tetragonal WSi2 in I4/mmm
functional: r2SCAN, with independent particles
365 nm k value of the film: 2.44
thin-film refractive index (n) at λ = 365 nm: 4.51

Re8CuBe5 in P4/mmm
functional: r2SCAN, with independent particles
365 nm k value of the film: 3.06
thin-film refractive index (n) at λ = 365 nm: 3.97

Tm6BiO12 in R-3
functional: r2SCAN, with independent particles
365 nm k value of the film: 0.26
thin-film refractive index (n) at λ = 365 nm: 2.13

alpha-BiTaO4
functional: r2SCAN with the gap of HSE06, with independent particles
365 nm k value of the film: 0.00
thin-film refractive index (n) at λ = 365 nm: 2.42

Pb2Pd3O9 in I23
functional: r2SCAN, with independent particles
365 nm k value of the film: 1.53
thin-film refractive index (n) at λ = 365 nm: 3.01

PaNi4As2 in P4_2/mnm
functional: r2SCAN, with independent particles
365 nm k value of the film: 2.17
thin-film refractive index (n) at λ = 365 nm: 2.35

Sc7InSn4Se16 in R3m
functional: r2SCAN+rVV10 with the gap of HSE06, with independent particles
365 nm k value of the film: 2.11
thin-film refractive index (n) at λ = 365 nm: 4.27

CaLaAl4Si4 in P-3m1
functional: r2SCAN, with independent particles
365 nm k value of the film: 2.80
thin-film refractive index (n) at λ = 365 nm: 3.62